Computed values

r2SCAN meta-GGA predicts that Be2ThB2O7 in Pmn2_1, No. 31 (remark: without LO-TO splitting) has a highest zone-center phonon frequency of 1179 cm-1.
r2SCAN meta-GGA gives CaRe2O8 in P4/nnc, No. 126 (remark: without LO-TO splitting) a highest zone-center phonon frequency of 1023 cm-1.
HSE06 hybrid DFT predicts that TiOF2 in Pm, No. 6 (remark: without LO-TO splitting) has a highest zone-center phonon frequency of 1010 cm-1.
r2SCAN meta-GGA gives CaPO3 in C2/m, No. 12 (remark: without LO-TO splitting) a highest zone-center phonon frequency of 1052 cm-1.